Calculated properties

Crystal, Case, Theory, Remark, ²⁵Mg isotropic hyperfine coupling constant [MHz], Anisotropic ²⁵Mg hyperfine coupling constant b (A∥ = a + 2b) [MHz]
rock-salt MgO, "complex of sodium on the magnesium site and boron on the magnesium site, charge -1, spin 1/2, about Cs symmetry, nucleus: Mg with 6 O at 2.05 to 2.13 Å and 1 B at 2.53 Å, 2.53 Å from the atom with the most spin, mean of 2 alike", PBEsol on HSE06 geometries, the isotropic part lacks core polarization, -7.40, -0.11